Compound; Case; Theory; Remark; Initial-state O 1s binding energy relative to the average for oxygen in the defect-free film [eV]; Initial-state O 1s core-level binding energy shift relative to the same atom in the defect-free structure [eV]
amorphous InGaZnO4 of low density (5.24 g/cm³); "O atom (bonded to 3 In; 3.49 Å from the defect) at an O vacancy (charge +2; the missing O was bonded to 3 In and 1 Zn; nearest metals In at 2.4 Å, In at 2.6 Å, Zn at 2.8 Å, In at 3.2 Å and Zn at 3.3 Å)"; r2SCAN; "not checked against measurements; a learned potential made the glass; includes a lasting rearrangement of the glass; without the cell's charged background, about 0.2 eV higher per unit of positive charge; with the core hole its sign may differ"; 0.13; 0.19